DFT results

Compound	Symmetry	System	Method	Remark	Result
single Mo adatom on Ta(110) covered by one pseudomorphic W layer	-	-	transition-state theory on RPBE with r2SCAN+rVV10's prefactor	not checked against measurements; the added element's arrangement is assumed	site-to-site jump frequency per path along the easiest direction at 25 °C 0.0023 s⁻¹; site-to-site jump frequency per path along the easiest direction at 100 °C 2.6 s⁻¹; site-to-site jump frequency per path along the easiest direction at 250 °C 7800 s⁻¹; site-to-site jump frequency per path along the easiest direction at 400 °C 670000 s⁻¹
AuAl₂	Fm3̄m	chlorine replacing aluminum	RPBE + defect scattering theory	not checked against measurements; spin-orbit coupling would change it	specific residual resistivity (dilute limit) 15.9 μΩ cm per at.%
bare Mo(110)	-	MoO2Cl2 adsorbed on a full inhibitor layer of trichloro(propyl)silane (bound by Si(nPr)Cl3 → SiC3H7* + 3 Cl*; 2.0 per nm²), less one molecule per cell,, 1.54 nm² cell	r2SCAN+rVV10	not checked against measurements; the inhibitors move aside, over an unknown barrier; the reference layer relaxed to a lower form	ΔE_ads for the molecularly adsorbed state (negative = stable) -4.25 eV
amorphous In-Ga oxide (In:Ga = 3:1)	-	O atom (bonded to 3 In; 2.66 Å from the defect) at an O vacancy (charge 0; the missing O was bonded to 2 In and 1 Ga; nearest metals Ga at 1.6 Å, In at 2.0 Å, In at 2.6 Å, In at 2.9 Å and In at 3.7 Å)	HSE06 on r2SCAN geometries	such values missed their lab check; a learned potential made the glass	NQCC C_Q for ¹⁷O 3.88 MHz
amorphous-phase Ga2O3	-	Ga atom (bonded to 5 O; 3.98 Å from the defect) at interstitial H (charge +1; as a hydroxyl; nearest metals Ga at 2.3 Å, Ga at 2.3 Å, Ga at 2.8 Å, Ga at 2.8 Å and Ga at 3.2 Å)	r²SCAN	not checked against measurements; a learned potential made the glass; without the cell's charged background, about 0.2 eV higher per unit of positive charge; with the core hole its sign may differ	initial-state Ga 1s core-level binding energy shift relative to the Ga average in the defect-free film 0.23 eV; Ga 1s binding energy shift in the initial-state approximation, relative to the same atom without the defect 0.07 eV
gaseous SbO2Cl⁺	-	doublet, cation of: chlorodioxoantimony	ωB97X-D3(BJ)	-	Hirshfeld charge of the antimony atom 1.09 e; lowest O Hirshfeld atomic charge -0.23 e; maximum Hirshfeld atomic charge q_max(O) -0.02 e; Hirshfeld charge of the chlorine atom 0.16 e; net Hirshfeld spin population at the Sb site 0.04; lowest Hirshfeld spin population among the oxygen atoms -0.02
F_O in amorphous In-Ga-Zn-O (In:Ga:Zn = 2:3:1)	-	Q = +1, fluoride ion, CN = 2, F–Ga/F–In distances 1.90/2.36 Å	r²SCAN	a learned potential made the glass	maximum harmonic wavenumber ν̃_max of the defect atoms, host held fixed 408 cm⁻¹; Bader charge of that F -0.80 e
gaseous ZrBr4⁺	-	doublet, cation of: zirconium tetrabromide	ωB97X-D3(BJ)	-	minimum Zr–Br distance between central atom and ligand 2.403 Å; max. central atom-ligand distance d(Zr-Br) 2.531 Å; smallest angle subtended at zirconium by two bonded bromine atoms 71 deg; widest Br–Zr–Br angle 116 deg
freestanding hexagonal BN monolayer with one B atom replaced by Sn and one H atom adsorbed next to it	-	-	dielectric-dependent range-separated hybrid r2SCAN	-	thermodynamically stable charge state with the Fermi level at mid-gap 0.00 e; most positive stable charge state 1 e; minimum stable charge state -1 e
wurtzite-structure GaN with 33.3% of its cation sites occupied by Gd	-	(0001) layer biaxially strained by +2%, one Ga32Gd16N48 quasirandom cell, no configurational averaging	PBEsol	not checked against measurements	piezoelectric coupling coefficient kt^2 11.7 %
gaseous chlorodimethylindium (InMe2Cl)	-	C atom (bonded to 3 H and In; one of 2 alike), isolated molecule	PBEsol ΔSCF on r2SCAN+rVV10 geometries	its lab check passed, but lacked some of these elements	C 1s core ionization energy (vacuum-level reference, calibrated using one measured peak) 290.19 eV; C 1s chemical shift referenced to the carbon atom bonded to 4 H in the free CH4 molecule -0.65 eV
CH3NCH2 adsorbate on CoSi2(111), Si-terminated	-	-	rev-vdW-DF2	this method missed its lab check on binding energies	adsorption free energy in the harmonic approximation at 200 °C and 10 Pa -0.09 eV; adsorption free energy in the harmonic approximation at 300 °C and 10 Pa 0.19 eV; adsorption free energy in the harmonic approximation at 400 °C and 10 Pa 0.47 eV
Ru(0001), with a quarter layer of O in hcp hollows (2×2)	-	surface Ru atom (bonded to 9 Ru, and to C and Al of the adsorbate; 1.1 Å below the adsorbate-free surface's top heavy atom) beside reacted AlMe3 (split into C2H6Al (on O and Ru) and CH3 (on Ru)), coverage 0.99 per nm²	RPBE ΔSCF on r2SCAN+rVV10 geometries	its lab check passed, but had no case like this; other products may be lower	EB(Ru 3d5/2) (EF = 0, calibrated to one experimental line) 279.70 eV; EB(Ru 3d5/2) − EB(substrate Ru 3d5/2) -0.30 eV
bare Ir(111) surface	-	ordered monolayer of the carboxylic acid C19H38O2 (R-COOH → RCOO* + ½ H2, R = octadecyl), 4.49 × 10¹⁴ molecules/cm², 2 per cell	BEEF-vdW on rev-vdW-DF2 geometries	not checked against measurements	surface work function prior to functionalisation 5.72 eV
Rh3Ga5	P-1, #2	crystal structure from r²SCAN, cell edges a, b, c in order of increasing length	r2SCAN + spin-orbit coupling	-	vF (Fermi-surface average) 3.28 ×10⁵ m/s
oxidation of the Ge–H bond in the germanium cluster model GeH(GeH3)2-H by HO2⁻ in water	-	oxidation by a one-step mechanism, 1 mol dm⁻³ etchant, 2 explicit water molecules added	r2SCAN-D4/SMD//B3LYP-D4	this method missed its lab check; B3LYP-D4 and ωB97M-V disagree, so the saddle may be misplaced; ωB97M-V's barriers for Ge and SiGe are far above those from measured etch rates	free energy of activation ΔG_act (25 °C, max. rise from reactants or any prior minimum) 83.2 kJ mol⁻¹; log10 of the reaction rate per bond in 1/s from the Eyring equation at 25 °C with 1 M etchant -1.8
β-Si3N4 (0001) with surface densities of 6.0 nm⁻² for NH2 and 6.0 nm⁻² for NH	-	O atom (in C5H13O2Si; bonded to C and Si; one of 2 alike) of the adsorbed product of the step N-H* + Si(nPr)(OMe)3 → N-Si(nPr)(OMe)2* + MeOH, adsorbed at a surface density of 0.67 × 10¹⁴ per cm²	PBEsol ΔSCF on r2SCAN+rVV10 geometries	its lab check passed, but had no case like this; the product may have lower forms	binding energy Eb of the oxygen 1s level with respect to the vacuum level of the surface without adsorbates (calibrated to one measured line) 536.43 eV
substitutional defect Sn_Si in an unsupported WSi2N4 sheet one monolayer thick	-	-	r2SCAN+rVV10	an unsure charge correction; such values missed their lab check	(-1/-2) thermodynamic transition level above the valence band edge 1.51 eV; (-1/-2) thermodynamic transition level below the conduction band edge 0.73 eV; absolute (-1/-2) transition level (vacuum level = 0) -3.71 eV
diamond cubic elemental silicon	-	Pt-B pair (Pt(Si)–B(Si)), charge +1, atom: Si with 1 Pt at 2.38 Å and 3 Si at 2.38 to 2.39 Å, 2.4 Å from the defect	PBEsol ΔSCF on r2SCAN geometries	such values missed their lab check; one k-point can split like atoms by about 0.3 eV; the frozen core may make Si's shifts 10 to 20% too large; less sure, as charge may have moved towards the hole	Si 2p core-electron binding energy shift (ΔCEBE) relative to the pristine lattice 0.55 eV
Ag_Mo in a-MoN	-	arithmetic mean over sites	RPBE on r2SCAN geometries	not checked against measurements; a learned potential made the glass; some hops differ from the host atom's; only 1 site gave a value; sites were chosen for an easy hop of the host's atom	attractive interaction energy with a neighbouring Mo vacancy (negative if repulsive) 1.44 eV
clean Cu(111) surface	-	reaction Ru(EtCp)2 → C14H17Ru* + H* (by C-H scission; Ru(EtCp)2 = bis(ethylcyclopentadienyl)ruthenium) at a full inhibitor layer of ethanol (bound by EtOH → C2H5O* + ½ H2; 4.7 per nm²), in-plane cell area 1.48 nm²	optB88-vdW//r2SCAN+rVV10	not checked against measurements; an unconfirmed saddle; the inhibitors move aside, over an unknown barrier	ETS relative to the separated reactants 1.10 eV; surface reaction barrier starting from the adsorbed state 1.85 eV; ΔETS, inhibited minus uninhibited surface, each at its best site 0.93 eV
amorphous InZnO_x (In/Zn = 1/5)	-	O atom (bonded to 1 In and 3 Zn; 2.55 Å from the defect) at an O vacancy (charge +2; the missing O was bonded to 4 Zn; nearest metals Zn at 2.0 Å, Zn at 2.4 Å, Zn at 2.4 Å, Zn at 2.5 Å and Zn at 3.2 Å)	r²SCAN	such values missed their lab check; a learned potential made the glass; includes a lasting rearrangement of the glass	NQCC C_Q for ¹⁷O -2.72 MHz; asymmetry parameter of the nuclear quadrupole interaction 0.34
InGaZnO4 in a low-density amorphous state at 4.75 g/cm³	-	O atom (bonded to 2 In, 1 Ga and 1 Zn; 2.34 Å from the defect) at an O vacancy (charge +2; the missing O was bonded to 3 In; nearest metals In at 2.3 Å, In at 2.5 Å, In at 2.7 Å, Ga at 3.2 Å and Ga at 3.6 Å)	LAK on r2SCAN geometries	such values missed their lab check; a learned potential made the glass	NQCC C_Q for ¹⁷O 1.94 MHz
amorphous SiO2 with 4.1 OH per nm²	-	inhibitor layer of 2,2,6,6-tetramethyl-3,5-heptanedione (enol) (bound by Hthd + OH* → C11H19O2* + H2O), 1.45 nm² cell	r2SCAN+rVV10	this method missed its lab check on layers' densities and losses; one patch of a glass that a learned potential made; the full layer is unfavourable at 200 °C and 100 Pa; the slab has a lower form	number of molecules per unit area at saturation (until sites run out or further molecules gain over 0.6 eV less than the first) 1.4 molecules per nm²